DFT results

samarium iodate (No. 14), interstitial O by r²SCAN with HSE06 band edges (remark: further charges may be stable) => zero-phonon line (ZPL) for hole capture at q = -2 2.61 eV, Franck–Condon shift for hole capture at charge -2 0.98 eV, mean phonon energy ħω for hole capture at q = -2 40 meV, lower limit on the Huang–Rhys factor for hole capture by a center of charge -2 24.7, classical energy barrier for hole capture by multiphonon emission at charge -2 0.68 eV, free-to-bound emission peak (radiative hole capture, initial q = -2) 1.63 eV
β-silicon nitride, substitutional Br impurity at the N site, 2c site (1/3, 2/3, 0.25) by DD-RSH-CAM (remark: further charges may be stable) => zero-phonon line for electron capture in charge state +2 3.73 eV, Franck–Condon shift for electron capture at charge +2 2.55 eV, average vibrational quantum for electron capture by a centre of charge +2 26 meV, lower limit on the Huang–Rhys factor for electron capture by a center of charge +2 96.4, classical barrier for electron capture by multiphonon emission at a center of charge +2 0.14 eV, PL peak position for radiative electron capture by the +2 charge state 1.19 eV
CaBi2O4 (No. 12), Bi-on-Ca antisite by r²SCAN with HSE06 band edges (remark: further charges may be stable) => zero-phonon line for electron capture in charge state +3 1.68 eV, Franck–Condon shift for electron capture at charge +3 1.06 eV, average vibrational quantum for electron capture by a centre of charge +3 62 meV, lower limit on the Huang–Rhys factor for electron capture by a center of charge +3 17.0, classical barrier for electron capture by multiphonon emission at a center of charge +3 0.09 eV
ordered Cd0.8Zn0.2Te (No. 160), interstitial Te by r²SCAN+rVV10 with HSE06 band edges => zero-phonon line for electron capture in charge state +1 1.11 eV, Franck–Condon shift for electron capture at charge +1 0.15 eV, PL peak position for radiative electron capture by the +1 charge state 0.96 eV, luminescence band width at 300 K for capture of an electron by the defect with charge +1 0.22 eV
Sc2SeS2 (No. 71), substitutional Fe impurity at the Sc site by r²SCAN with HSE06 band edges => zero-phonon line (ZPL) for hole capture at q = -1 1.14 eV, Franck–Condon shift for hole capture at charge -1 0.32 eV, mean phonon energy ħω for hole capture at q = -1 32 meV, lower limit on the Huang–Rhys factor for hole capture by a center of charge -1 10.0, classical energy barrier for hole capture by multiphonon emission at charge -1 0.51 eV, free-to-bound emission peak (radiative hole capture, initial q = -1) 0.82 eV
ordered BeSe0.5S0.5 (No. 122), interstitial H by r²SCAN with HSE06 band edges => zero-phonon line for electron capture in charge state 0 2.28 eV, Franck–Condon shift for electron capture at charge 0 1.18 eV, average vibrational quantum for electron capture by a centre of charge 0 40 meV, lower limit on the Huang–Rhys factor for electron capture by a center of charge 0 29.2, classical barrier for electron capture by multiphonon emission at a center of charge 0 0.26 eV, PL peak position for radiative electron capture by the 0 charge state 1.10 eV
Ca4Nb2O9 (No. 14), substitutional Cl impurity at the O site, crystallographic site 4e, x/a = 0.17, y/b = 0.17, z/c = 0.55 by r²SCAN with HSE06 band edges (remark: further charges may be stable) => zero-phonon line (ZPL) for hole capture at q = 0 4.29 eV, Franck–Condon shift for hole capture at charge 0 0.96 eV, mean phonon energy ħω for hole capture at q = 0 76 meV, lower limit on the Huang–Rhys factor for hole capture by a center of charge 0 12.6, classical energy barrier for hole capture by multiphonon emission at charge 0 2.88 eV, free-to-bound emission peak (radiative hole capture, initial q = 0) 3.33 eV
Ruddlesden–Popper Ba3Zr2O7, substitutional Al impurity at the Zr site by r²SCAN with HSE06 band edges (remark: further charges may be stable) => zero-phonon line for electron capture in charge state 0 3.52 eV, Franck–Condon shift for electron capture at charge 0 1.12 eV, average vibrational quantum for electron capture by a centre of charge 0 52 meV, lower limit on the Huang–Rhys factor for electron capture by a center of charge 0 21.5, classical barrier for electron capture by multiphonon emission at a center of charge 0 1.29 eV, PL peak position for radiative electron capture by the 0 charge state 2.40 eV